According to hybrid DFT (HSE06), holes in PrAsS in Pnma has an absolute Seebeck coefficient S(T = 600 K) at doping level N = 1e+18 cm⁻³ of -22 μV K⁻¹, an absolute Seebeck coefficient S(T = 600 K) at doping level N = 1e+19 cm⁻³ of 57 μV K⁻¹ and an absolute Seebeck coefficient S(T = 600 K) at doping level N = 1e+20 cm⁻³ of 49 μV K⁻¹.
At the r2SCAN + spin-orbit coupling level, hole carriers in ordered Ba1.5Sr0.5ZnWO6 in R3m, No. 160 shows an absolute Seebeck coefficient S(T = 600 K) at doping level N = 1e+18 cm⁻³ of 788 μV K⁻¹, an absolute Seebeck coefficient S(T = 600 K) at doping level N = 1e+19 cm⁻³ of 590 μV K⁻¹, an absolute Seebeck coefficient S(T = 600 K) at doping level N = 1e+20 cm⁻³ of 392 μV K⁻¹ and an absolute Seebeck coefficient S(T = 600 K) at doping level N = 1e+21 cm⁻³ of 198 μV K⁻¹.
According to HSE06 + spin-orbit coupling, negative charge carriers (e⁻) in triarsenic acid (H5As3O10) in P-1, No. 2 has an absolute Seebeck coefficient S(T = 600 K) at doping level N = 1e+18 cm⁻³ of -502 μV K⁻¹, an absolute Seebeck coefficient S(T = 600 K) at doping level N = 1e+19 cm⁻³ of -307 μV K⁻¹ and an absolute Seebeck coefficient S(T = 600 K) at doping level N = 1e+20 cm⁻³ of -131 μV K⁻¹.
According to HSE06 + spin-orbit coupling, hole carriers in θ-tantalum nitride in P-6m2, No. 187 has an absolute Seebeck coefficient S(T = 600 K) at doping level N = 1e+18 cm⁻³ of 31 μV K⁻¹, an absolute Seebeck coefficient S(T = 600 K) at doping level N = 1e+19 cm⁻³ of 45 μV K⁻¹ and an absolute Seebeck coefficient S(T = 600 K) at doping level N = 1e+20 cm⁻³ of 70 μV K⁻¹.
At the HSE06 + spin-orbit coupling level, hole carriers in BaAuTeF in P4/nmm, No. 129 shows an absolute Seebeck coefficient S(T = 600 K) at doping level N = 1e+18 cm⁻³ of 560 μV K⁻¹, an absolute Seebeck coefficient S(T = 600 K) at doping level N = 1e+19 cm⁻³ of 363 μV K⁻¹, an absolute Seebeck coefficient S(T = 600 K) at doping level N = 1e+20 cm⁻³ of 174 μV K⁻¹ and an absolute Seebeck coefficient S(T = 600 K) at doping level N = 1e+21 cm⁻³ of 65 μV K⁻¹.
According to HSE06 + spin-orbit coupling, hole carriers in Ag3NbS4 in P-43m, No. 215 has an absolute Seebeck coefficient S(T = 600 K) at doping level N = 1e+18 cm⁻³ of 685 μV K⁻¹, an absolute Seebeck coefficient S(T = 600 K) at doping level N = 1e+19 cm⁻³ of 488 μV K⁻¹, an absolute Seebeck coefficient S(T = 600 K) at doping level N = 1e+20 cm⁻³ of 295 μV K⁻¹ and an absolute Seebeck coefficient S(T = 600 K) at doping level N = 1e+21 cm⁻³ of 123 μV K⁻¹.
At the HSE06 + spin-orbit coupling level, negative charge carriers (e⁻) in AgZnInF6 in P-31c, No. 163 shows an absolute Seebeck coefficient S(T = 600 K) at doping level N = 1e+18 cm⁻³ of -492 μV K⁻¹, an absolute Seebeck coefficient S(T = 600 K) at doping level N = 1e+19 cm⁻³ of -297 μV K⁻¹ and an absolute Seebeck coefficient S(T = 600 K) at doping level N = 1e+20 cm⁻³ of -126 μV K⁻¹.
According to r2SCAN + spin-orbit coupling, hole carriers in rhenium ditelluride (ReTe2) in P-1, No. 2 (remark: The undoped crystal's own electrons and holes change the coefficient by 10 μV/K or more up to 10¹⁹ per cm³ at 600 K and up to 10²⁰ at 900 K, and the second set's often at heavier doping and lower temperature too. Those values hang on the gap, and on giving electrons and holes the same relaxation time. r2SCAN usually makes a gap too narrow. HSE06 gives these bands a gap of 0.81 eV) has an absolute Seebeck coefficient S(T = 600 K) at doping level N = 1e+18 cm⁻³ of 266 μV K⁻¹, an absolute Seebeck coefficient S(T = 600 K) at doping level N = 1e+19 cm⁻³ of 417 μV K⁻¹, an absolute Seebeck coefficient S(T = 600 K) at doping level N = 1e+20 cm⁻³ of 242 μV K⁻¹ and an absolute Seebeck coefficient S(T = 600 K) at doping level N = 1e+21 cm⁻³ of 69 μV K⁻¹.
At the r2SCAN + spin-orbit coupling level, negative charge carriers (e⁻) in Rb2NaHoF6 in I4/m, No. 87 shows an absolute Seebeck coefficient S(T = 600 K) at doping level N = 1e+18 cm⁻³ of -495 μV K⁻¹, an absolute Seebeck coefficient S(T = 600 K) at doping level N = 1e+19 cm⁻³ of -300 μV K⁻¹ and an absolute Seebeck coefficient S(T = 600 K) at doping level N = 1e+20 cm⁻³ of -125 μV K⁻¹.
At the r2SCAN + spin-orbit coupling level, negative charge carriers (e⁻) in BaTeF6 in Fdd2, No. 43 (remark: The electrons are so heavy that they may hop rather than move in bands, which the calculation assumes) shows an absolute Seebeck coefficient S(T = 600 K) at doping level N = 1e+18 cm⁻³ of -720 μV K⁻¹, an absolute Seebeck coefficient S(T = 600 K) at doping level N = 1e+19 cm⁻³ of -522 μV K⁻¹, an absolute Seebeck coefficient S(T = 600 K) at doping level N = 1e+20 cm⁻³ of -324 μV K⁻¹ and an absolute Seebeck coefficient S(T = 600 K) at doping level N = 1e+21 cm⁻³ of -126 μV K⁻¹.
At the HSE06 + spin-orbit coupling level, electrons in Sr2AlNbO6 in Fm-3m shows an absolute Seebeck coefficient S(T = 600 K) at doping level N = 1e+18 cm⁻³ of -728 μV K⁻¹, an absolute Seebeck coefficient S(T = 600 K) at doping level N = 1e+19 cm⁻³ of -530 μV K⁻¹, an absolute Seebeck coefficient S(T = 600 K) at doping level N = 1e+20 cm⁻³ of -335 μV K⁻¹ and an absolute Seebeck coefficient S(T = 600 K) at doping level N = 1e+21 cm⁻³ of -162 μV K⁻¹.
At the r2SCAN + spin-orbit coupling level, hole carriers in TlPd3O4 in Fm-3m, No. 225 (remark: The undoped crystal's own electrons and holes change the coefficient by 10 μV/K or more up to 10¹⁸ per cm³ at 900 K, and the second set's often at heavier doping and lower temperature too. Those values hang on the gap, and on giving electrons and holes the same relaxation time. r2SCAN usually makes a gap too narrow. HSE06 gives these bands a gap of 1.96 eV) shows an absolute Seebeck coefficient S(T = 600 K) at doping level N = 1e+18 cm⁻³ of 704 μV K⁻¹, an absolute Seebeck coefficient S(T = 600 K) at doping level N = 1e+19 cm⁻³ of 506 μV K⁻¹, an absolute Seebeck coefficient S(T = 600 K) at doping level N = 1e+20 cm⁻³ of 310 μV K⁻¹ and an absolute Seebeck coefficient S(T = 600 K) at doping level N = 1e+21 cm⁻³ of 130 μV K⁻¹.